Boltzmann equation in PET-OMat, on a structure that the potential relaxed and DFT didn't gives Ta3Fe4Os2Al3 in I4/mmm (temperature: 300) an off-diagonal share of the lattice thermal conductivity at 300 K in an MLIP-based BTE calculation of 1 %, a 4ph share of the total scattering rate of heat-carrying phonons at 300 K (phonon BTE with an ML potential) of 2 % and a κ-weighted median phonon MFP (MLIP, BTE, 300 K) of 140.4 nm. HSE06 hybrid DFT gives InGeTe3 in R-3 a formation energy from the elements of -0.27 eV per atom. r2SCAN meta-GGA gives Cs2ThSe3 in Cmcm a density ρ of 4.65 g/cc, an energy above the convex hull of competing phases of 72 meV/atom and a cohesive energy of 4.23 eV per atom. r2SCAN+rVV10 predicts that Lu4Nb3VO16 in P1 has a magnetic moment per atom of 0.00 μB per atom. r2SCAN meta-GGA gives ThIr3B2 in P6/mmm a volume-normalized absorption cross-section of a small spherical particle in water, averaged over λ = 700–1350 nm of 3.2 μm² per μm³ and a volume-normalized absorption cross-section of a small spherical particle in water, averaged over λ = 400–700 nm of 14.1 μm² per μm³. GGA-PBEsol predicts that matlockite-type barium hydride chloride has a magnetic moment per atom of 0.00 μB per atom. linear response in PBEsol predicts that RhTe2 in Pnnm has an electron-phonon coupling constant λ of 0.68. r2SCAN+rVV10 predicts that layered antiperovskite Li7O2Br3 in I4/mmm has a density ρ of 3.24 g/cc, an energy above the convex hull of competing phases of 18 meV/atom and a cohesive energy of 3.64 eV per atom. r2SCAN meta-GGA predicts that RbBiS2 in R-3m has a density ρ of 5.16 g/cc, an energy above the convex hull of competing phases of -44 meV/atom and a cohesive energy of 3.14 eV per atom. derived from perturbation theory for the dielectric response (r2SCAN) predicts that Tl2TeBr6 in P4/mnc has a highest principal index of refraction of 2.27 and a mean Born dynamical charge on Tl of 1.94 e. r2SCAN meta-GGA gives Sr3Cu4P4F2 in I4/mmm a ratio of the second-smallest to the smallest plasma frequency of 11.2. r2SCAN, of the electrons alone, at long wavelengths gives KAcO2 in R-3m a refractive index (RI) of 1.835 and a Δn of 0.166. r2SCAN meta-GGA predicts that Tl2SnP2S6 in P-3 has a maximum eigenvalue of the hole effective-mass tensor of 1.46 m0, a separation ΔE between the top valence band and the next lower band at the hole band edge of 0.01 eV, a smallest vertical gap to the next band up among states near the conduction band edge of 1.35 eV, a minimum splitting between the top two valence bands near the VBM of 0.00 eV and an electron effective mass averaged in the layer plane from r2SCAN of 0.38 m0. As measured, PtBr2 (phase not stated) has a density of 6.65 g/cm³ (298 K) and a cohesive energy of 2.96 eV per atom (heats of formation). r2SCAN+rVV10 gives PtBr2 (platinous bromide) in Pnnm a density ρ of 7.47 g/cc, an energy above the convex hull of competing phases of 61 meV/atom and a cohesive energy of 3.26 eV per atom. r2SCAN+rVV10 gives ZnSb2O4 (zinc antimonite) in I222 a maximum eigenvalue of the hole effective-mass tensor of 6.62 m0, a separation ΔE between the top valence band and the next lower band at the hole band edge of 0.15 eV, a smallest vertical gap to the next band up among states near the conduction band edge of 0.28 eV and a minimum splitting between the top two valence bands near the VBM of 0.01 eV. GGA-PBEsol gives LiCo2Si in Fm-3m a formation energy from the elements of -0.46 eV per atom.